First-principles data

Crystal & System & Method & Shortest distance from the molecule's C to the surface's Ru [Å] & Shortest Ru–Ru distance between the molecule and the surface [Å] & h(Ru) of the precursor above the uppermost heavy atom of the unperturbed layer [Å] & sum of the Bader net atomic charges over the adsorbed molecule [e] \\
\hline
Ru (0001), bare & bis(2,4-dimethylpentadienyl)ruthenium adsorbed on a full inhibitor layer of bis(dimethylamino)dimethylsilane (bound by SiMe2(NMe2)2 → SiC6H17N2* + ½ H2; 1.9 per nm²), less one molecule per cell,, 1.57 nm² supercell & r2SCAN+rVV10 & 2.10 & 2.54 & -2.5 & -1.00 \\